According to r²SCAN+rVV10, InPbCaCl₅ (space group C2/c) has a mean Bader basin volume (Ca) of 13.4 Å³, a mean Bader basin volume (Pb) of 24.7 Å³, a mean Bader basin volume (In) of 32.9 Å³ and a mean Bader basin volume (Cl) of 33.8 Å³.
According to r2SCAN, TaSeS2 (space group Pnma) has a mean Bader basin volume (Ta) of 12.3 Å³, a mean Bader basin volume (Se) of 28.7 Å³ and a mean Bader basin volume (S) of 24.7 Å³.
At the r2SCAN level, Ti27CuP16 (space group Cm) shows a mean Bader basin volume (Ti) of 11.1 Å³, a mean Bader basin volume (Cu) of 13.4 Å³ and a mean Bader basin volume (P) of 20.9 Å³.
According to r²SCAN+rVV10, PbAcInCl6 (space group P42nm) has a mean Bader basin volume (Pb) of 24.6 Å³, a mean Bader basin volume (In) of 30.9 Å³, a mean Bader basin volume (Ac) of 25.1 Å³ and a mean Bader basin volume (Cl) of 37.0 Å³.
At the r2SCAN level, ScCuSe₂ (space group Pnma) shows a mean Bader basin volume (Cu) of 14.0 Å³, a mean Bader basin volume (Sc) of 10.8 Å³ and a mean Bader basin volume (Se) of 29.1 Å³.
According to r2SCAN, Al₄IrY₂Ge₂ (space group I4/mmm) has a mean Bader basin volume (Y) of 16.6 Å³, a mean Bader basin volume (Ir) of 41.5 Å³, a mean Bader basin volume (Al) of 8.3 Å³ and a mean Bader basin volume (Ge) of 32.4 Å³.
According to r²SCAN+rVV10, PbNaRbCl₆ (space group P312) has a mean Bader basin volume (Rb) of 28.9 Å³, a mean Bader basin volume (Na) of 9.0 Å³, a mean Bader basin volume (Pb) of 16.4 Å³ and a mean Bader basin volume (Cl) of 35.8 Å³.
According to r2SCAN, Ag₂FrF₇ (space group C2/c) has a mean Bader basin volume (Fr) of 39.6 Å³, a mean Bader basin volume (Ag) of 14.1 Å³ and a mean Bader basin volume (F) of 16.2 Å³.
According to r²SCAN+rVV10, ZrNi₂Te₃ (space group P2₁/m) has a mean Bader basin volume (Ni) of 13.8 Å³, a mean Bader basin volume (Zr) of 14.3 Å³ and a mean Bader basin volume (Te) of 34.0 Å³.
At the r2SCAN level, Cu₃Pd₂La₃ (space group Cmcm) shows a mean Bader basin volume (La) of 23.5 Å³, a mean Bader basin volume (Pd) of 24.5 Å³ and a mean Bader basin volume (Cu) of 20.6 Å³.
According to r²SCAN+U, V₂Zn₃Si₄O₁₄ (space group C2/c) has a mean Bader basin volume (Zn) of 11.0 Å³, a mean Bader basin volume (V) of 8.1 Å³, a mean Bader basin volume (Si) of 2.7 Å³ and a mean Bader basin volume (O) of 14.1 Å³.
According to r2SCAN, PaAcSr₂N₄ (space group P2/m) has a mean Bader basin volume (Sr) of 18.3 Å³, a mean Bader basin volume (Ac) of 22.4 Å³, a mean Bader basin volume (Pa) of 17.6 Å³ and a mean Bader basin volume (N) of 17.7 Å³.
According to r2SCAN, TiYGe₃ (space group P6₃/mmc) has a mean Bader basin volume (Y) of 16.1 Å³, a mean Bader basin volume (Ti) of 10.9 Å³ and a mean Bader basin volume (Ge) of 23.1 Å³.
At the r2SCAN level, Zn₂CuMg₄ (space group R3̄m) shows a mean Bader basin volume (Mg) of 7.5 Å³, a mean Bader basin volume (Cu) of 25.4 Å³ and a mean Bader basin volume (Zn) of 36.8 Å³.
At the r²SCAN+rVV10 level, Y₆Te₂S (space group C2/m) shows a mean Bader basin volume (Y) of 23.4 Å³, a mean Bader basin volume (Te) of 38.7 Å³ and a mean Bader basin volume (S) of 26.6 Å³.
According to r2SCAN, CoErGe (space group Pnma) has a mean Bader basin volume (Er) of 15.4 Å³, a mean Bader basin volume (Co) of 15.5 Å³ and a mean Bader basin volume (Ge) of 20.7 Å³.
At the r²SCAN+rVV10 level, ordered Cs₀.₅Rb₀.₅Se (space group P6̄2m) shows a mean Bader basin volume (Cs) of 40.7 Å³, a mean Bader basin volume (Rb) of 30.7 Å³ and a mean Bader basin volume (Se) of 42.2 Å³.
According to r2SCAN, Al₃RhY₁₀ (space group P6₃/mmc) has a mean Bader basin volume (Y) of 23.0 Å³, a mean Bader basin volume (Rh) of 36.7 Å³ and a mean Bader basin volume (Al) of 36.9 Å³.
According to r²SCAN+U, Ba4Mn3PuO12 (space group C2/m) has a mean Bader basin volume (Ba) of 22.5 Å³, a mean Bader basin volume (Mn) of 6.6 Å³, a mean Bader basin volume (Pu) of 15.1 Å³ and a mean Bader basin volume (O) of 12.9 Å³.
According to r2SCAN, GaZnSc (space group P6₃mc) has a mean Bader basin volume (Sc) of 11.9 Å³, a mean Bader basin volume (Zn) of 18.5 Å³ and a mean Bader basin volume (Ga) of 21.8 Å³.
At the r2SCAN level, NiFe₂ (space group C2/m) shows a mean Bader basin volume (Fe) of 11.2 Å³ and a mean Bader basin volume (Ni) of 12.1 Å³.
At the r2SCAN level, VScCa₂O₆ (space group P2₁/c) shows a mean Bader basin volume (Ca) of 11.4 Å³, a mean Bader basin volume (Sc) of 8.1 Å³, a mean Bader basin volume (V) of 6.1 Å³ and a mean Bader basin volume (O) of 12.8 Å³.
At the r2SCAN level, GaRuZr (space group P6̄2m) shows a mean Bader basin volume (Zr) of 13.6 Å³, a mean Bader basin volume (Ru) of 20.2 Å³ and a mean Bader basin volume (Ga) of 15.6 Å³.
According to r2SCAN, Al₃AuSr₃Ge₂ (space group P6̄2m) has a mean Bader basin volume (Sr) of 18.5 Å³, a mean Bader basin volume (Au) of 35.2 Å³, a mean Bader basin volume (Al) of 17.6 Å³ and a mean Bader basin volume (Ge) of 33.4 Å³.
According to r2SCAN, ScMg3Co8 (space group P3m1) has a mean Bader basin volume (Sc) of 10.7 Å³, a mean Bader basin volume (Mg) of 5.6 Å³ and a mean Bader basin volume (Co) of 16.6 Å³.
At the r²SCAN+U level, Li2FePuO6 (space group R3) shows a mean Bader basin volume (Li) of 3.1 Å³, a mean Bader basin volume (Fe) of 7.5 Å³, a mean Bader basin volume (Pu) of 13.0 Å³ and a mean Bader basin volume (O) of 13.4 Å³.
According to r2SCAN, IrRh₃Ba₂Ge₄ (space group P4̄m2) has a mean Bader basin volume (Ba) of 26.1 Å³, a mean Bader basin volume (Rh) of 19.7 Å³, a mean Bader basin volume (Ir) of 22.4 Å³ and a mean Bader basin volume (Ge) of 20.0 Å³.
At the r2SCAN level, Ga₅As₃S₃ (space group Pmm2) shows a mean Bader basin volume (Ga) of 15.0 Å³, a mean Bader basin volume (As) of 28.2 Å³ and a mean Bader basin volume (S) of 30.6 Å³.
According to r2SCAN, AlGa₃La₃ (space group C2/m) has a mean Bader basin volume (La) of 26.3 Å³, a mean Bader basin volume (Ga) of 28.8 Å³ and a mean Bader basin volume (Al) of 17.2 Å³.
According to r2SCAN, Zn₂Ag₄La₃ (space group C2/m) has a mean Bader basin volume (La) of 23.6 Å³, a mean Bader basin volume (Ag) of 25.8 Å³ and a mean Bader basin volume (Zn) of 20.9 Å³.
According to r2SCAN, NbTiSi₂Sb₂ (space group P4mm) has a mean Bader basin volume (Ti) of 10.5 Å³, a mean Bader basin volume (Nb) of 14.9 Å³, a mean Bader basin volume (Si) of 17.2 Å³ and a mean Bader basin volume (Sb) of 24.3 Å³.
At the r²SCAN+U level, MgMn4O4F6 (space group P1) shows a mean Bader basin volume (Mg) of 4.8 Å³, a mean Bader basin volume (Mn) of 8.0 Å³, a mean Bader basin volume (O) of 12.8 Å³ and a mean Bader basin volume (F) of 14.0 Å³.